First-principles data

Pd in an interstitial position (Pd_i) in zinc-blende AlP (F-43m) (chemical potentials referenced to the elemental phases) was studied in hybrid DFT (HSE06) (remark: a lower state may be missing; a hybrid suits this metal reservoir poorly; not checked against measurements), where its formation energy with the Fermi level at midgap equals 0.39 eV, its most stable charge state with the Fermi level at midgap equals 0.00 e, its defect formation energy of the +1 charge state for E_F at the valence band edge equals 0.21 eV and its defect formation energy of the 0 charge state for E_F at the valence band edge equals 0.39 eV.
Within DFT (r2SCAN), a Zn atom (bonded to 4 O; 3.65 Å from the defect) at interstitial H (charge +1; as a hydroxyl; nearest metals Ga at 2.4 Å, Ga at 2.5 Å, Ga at 2.9 Å, Ga at 3.0 Å and Ga at 3.0 Å) in a-Ga-Zn-O (cation ratio Ga:Zn = 5:1) (remark: not checked against measurements; a learned potential made the glass; without the cell's charged background, about 0.2 eV higher per unit of positive charge; with the core hole its sign may differ) is found to have a ΔE_B(Zn 1s, initial state) with respect to the pristine-film Zn average of 0.22 eV and an initial-state contribution to the Zn 1s binding energy shift, referenced to the same atom with no defect present of 0.14 eV.
Within hybrid DFT (HSE06), a defect pair of a Sc dopant on a Ga site and a Fe dopant on a Ga site (Sc_Ga–Fe_Ga) in GaN (charge +1, spin 2, about C1 symmetry, nucleus: Ga with 4 N at 1.93 to 1.99 Å, 3.19 Å from the atom with the most spin) (remark: the isotropic part lacks core polarization) is found to have a smallest-magnitude principal value of the ⁶⁹Ga hyperfine tensor of 15.0 MHz, a middle principal value of A(⁶⁹Ga) by magnitude of 15.7 MHz and a largest-magnitude principal value of the ⁶⁹Ga hyperfine tensor of 19.6 MHz.
A defect pair of a Zn dopant on a Sn site and a Ta dopant on a Sn site (Zn_Sn–Ta_Sn) in rutile SnO2 (P4_2/mnm) (charge +1, spin 1, about C1 symmetry, nucleus: O with 2 Sn at 2.15 to 2.16 Å and 1 Zn at 2.31 Å, with the most spin) was studied in r2SCAN on HSE06 geometries (remark: in a test radical the isotropic part was over 25% off the all-electron value), where its isotropic ¹⁷O HFCC equals -49.3 MHz and its anisotropic ¹⁷O hyperfine coupling constant b (A∥ = a + 2b) equals -61.7 MHz.
Within rev-vdW-DF2, the band of the antisymmetric Al-N stretch of N bonded to three Al and Si (mixed with the Si-C stretch of CH3 bonded to Al and Si; the lower in wavenumber of 2 such; one mode per cell) at the reacting site after the step SiMe3(NMe2) → SiMe3* + NMe2* on bare AlN(10-10) (cell covering 0.9 square nanometres) (remark: the product may have lower forms) is found to have a harmonic frequency of 596 cm⁻¹.
Within r2SCAN ΔSCF on r2SCAN+rVV10 geometries, a Cl atom (in Cl3Nb; bonded to Nb; accepting an H bond from O; Cl-Nb 2.37 Å) of the adsorbed product of the step O-H* + O-NbCl4* → (O)2NbCl3* + HCl (earlier: NbCl5 binds at O-H and loses Cl as HCl) on amorphous SiO2 with 4.1 OH per nm² (coverage 0.69 per nm²) (remark: not checked against measurements; one small patch, and a learned potential made the glass; the surface is metastable, as it has a lower form; the product may have lower forms) is found to have a Cl 2p3/2 CLS relative to gas-phase NbCl5 (Cl bonded to Nb, averaged over 5 atoms) of -1.12 eV, a Cl 2p3/2 CLS, initial-state component, relative to Cl bonded to Nb in NbCl5(g), 5-atom mean of -0.66 eV and a screening contribution to the Cl 2p3/2 CLS with respect to Cl bonded to Nb in NbCl5(g), averaged over 5 such reference atoms of -0.46 eV.
Within DFT (r2SCAN), a defect pair of H in an interstitial position and a Nb dopant on a Hf site (H_i–Nb_Hf) in m-HfO2 (M_tot = 0 μ_B at q = 0, M_tot = 1 μ_B at q = -1) (remark: such values missed their lab check) is found to have a relaxation energy in charge state 0, from the equilibrium geometry of charge state -1 of 0.85 eV, a Huang–Rhys factor in charge state 0, starting from the geometry of charge state -1 of 17, an energy of the effective phonon mode at charge 0, 1D configuration coordinate for the 0/-1 transition of 41 meV, a relaxation energy in charge state -1, from the equilibrium geometry of charge state 0 of 0.82 eV, a Huang–Rhys factor in charge state -1, starting from the geometry of charge state 0 of 17 and an energy of the effective phonon mode at charge -1, 1D configuration coordinate for the 0/-1 transition of 40 meV.
the proton-transfer transition state of the gas-phase ligand exchange HfF4 + CH3CH(CH3)OH → Hf(CH3CH(CH3)O)F3 + HF (on the singlet potential energy surface) was studied in ωB97X-D3(BJ), where its breaking hafnium–fluorine bond distance equals 2.31 Å, its breaking-bond Hf-F MBO equals 0.33, its breaking hydrogen–oxygen bond distance equals 1.39 Å, its breaking-bond H-O MBO equals 0.24, its distance between the Hf and O atoms of the bond being made equals 2.03 Å and its Hf–O Mayer bond order (forming bond) equals 0.76.
A defect pair of Si at a substitutional site and Mg at a substitutional site (Si_C–Mg_C) in diamond (C) (charge +1, spin 1/2, about Cs symmetry, nucleus: C with 4 C at 1.52 to 1.55 Å, 2.34 Å from the atom with the most spin, mean of 2 alike) was studied in hybrid DFT (HSE06) (remark: probably depends on the cell's size), where its isotropic HFCC for ¹³C equals 12.9 MHz, its ¹³C anisotropic hyperfine parameter b (A∥ = a + 2b) equals 4.95 MHz, its net unpaired spin inside the atomic Voronoi polyhedron equals 0.033 electrons, its s-projected spin magnetization within the atom's PAW sphere equals 0.003 electrons and its integrated p spin density inside the atomic PAW sphere equals 0.024 electrons.
An O atom (bonded to 3 In; 3.01 Å from the defect) at an O vacancy with one H 2.3 Å away (charge -1; as H on metal; the missing O was bonded to 2 In and 2 Zn; the metals nearest to the vacant site are Zn at 1.6 Å, In at 1.8 Å, Zn at 1.9 Å, In at 2.3 Å and Ga at 3.4 Å) in amorphous InGaZnO4 (cooled at 270 K/ps) was studied in LAK on r2SCAN geometries (remark: such values missed their lab check; a learned potential made the glass; it may ionize in a larger cell; metals trap two of the electrons, and in HSE06 such forms are almost never as stable as charge +1), where its ¹⁷O NMR quadrupolar coupling parameter C_Q equals 5.87 MHz.
Within DFT (r2SCAN), the interstitial-interstitial B–O complex in Ru (P6_3/mmc) (periodic simulation cell of 96 sites) is found to have a distance between the boron and oxygen atoms in the most energetically favorable arrangement found of 4.14 Å.
Within vdW-DF2, Zn(CH2CH3)2 on a clean ZrN(100) slab (non-dissociative adsorption, θ = 0.73 nm⁻²) is found to have a min. d(Zn–N), adsorbate Zn to surface N of 2.21 Å.
gaseous Y(iPr-fmd)3 (name: tris(N,N'-diisopropylformamidinato)yttrium) was studied in ωB97M-V//ωB97X-D3(BJ), where its N 2p AO contribution to the ionized MO (vertical ionization) equals 85 %, its C 2p AO contribution to the ionized MO (vertical ionization) equals 8 % and its root-mean-square radius of the orbital emptied on vertical ionisation equals 1.9 Å.
A defect pair of a Ti dopant on a Hf site and a F dopant on an O site (Ti_Hf–F_O) in hafnon (HfSiO4) (charge 0, spin 1/2, about Cs symmetry, nucleus: Ti with 7 O at 2.01 to 2.33 Å, part of the defect and with the most spin) was studied in PBEsol on HSE06 geometries, where its net unpaired spin inside the atomic Voronoi polyhedron equals 0.896 electrons.
Within optB88-vdW//rev-vdW-DF2, the elementary reaction Ir(acac)3(ads) → Ir(acac)2(ads) + acac(ads) on the Ir(100) surface (acac: acetylacetonate) (remark: the same calculation in rev-vdW-DF2 missed its lab check; DFT didn't follow the whole path) is found to have an activation energy from the adsorbed reactant of 1.65 eV and a transition-state level on the energy profile, with the gas-phase reactant as zero of -1.49 eV.
the aqueous cleavage of the Si-N bond of Si(NHSiH3)F2-NHSiH3 (a cluster model of silicon nitride) by H2PO4⁻ (3 further explicit waters, etchant at 1 mol/L, associative path) was studied in ωB97M-V/C-PCM//B3LYP-D4 (remark: this method missed its lab check; ωB97M-V's Si-N barriers are far below those from measured etch rates), where its overall free-energy barrier ΔG‡ (25 °C, largest climb from the reactants or any earlier minimum) equals 34.4 kJ mol⁻¹ and its log10(k_Eyring/s⁻¹) per bond at 25 °C with 1 mol/L etchant equals 6.8.